Simulation summary

crystal & case & theory & remark & reaction enthalpy ΔH at T = 298 K [eV] \\
\hline
the reaction Ni(tmeda)Cl2(g) + 6 [AlH(CH3)2]2(g) → NiAl3(s) + 7 Al(CH3)3(g) + 2 Al(CH3)2Cl(g) + CH3N(CH3)CH2CH2NCH2(g) + 13/2 H2(g) & tmeda: tetramethylethylenediamine & CCSD(T) with measured sublimation enthalpies and rev-vdW-DF2's formation energy of the solid & - & 2.03 \\
the reaction Cu(P(CH3)3)Cp(g) + 1/2 HCHO(g) → Cu(s) + CpH(g) + P(CH3)3(g) + 1/2 CO(g) & - & ωB97M-V with measured sublimation enthalpies & this method missed its lab check & -0.23 \\
net deposition reaction 5 MoOCl4(gas) + 3 SiCl4(gas) + 21 H2(gas) = Mo5Si3(solid) + 32 HCl(gas) + 5 H2O(gas) & - & CCSD(T) with measured sublimation enthalpies and rev-vdW-DF2's formation energy of the solid & - & 1.03 \\
reaction MoO2(acac)2(g) + 1/3 H2O(g) → Mo(s) + 19/3 CO(g) + 11/3 CH4(g) & acac: acetylacetonate & CCSD(T) with measured sublimation enthalpies & - & 3.12 \\